Simulation summary

According to DFT-PBEsol, Co₃RhNi₂ (P3m1, No. 156) has a net spin moment of 1.12 Bohr magnetons per atom.
At the hybrid DFT (HSE06) level, NiVO₄ (Imma, No. 74) (biaxially strained by +2.4% in the (001) plane, cell otherwise fixed) shows a net spin moment of 0.17 Bohr magnetons per atom.